Calculated properties

At the HSE06 level, hexagonal Ir2Si3 (P63/mmc, no. 194) shows a calculated band gap of 0.00 eV.
At the r2SCAN level, tetragonal IrRhSn4 (P4/mmm, no. 123) shows an enthalpy of formation of -0.35 eV atom⁻¹.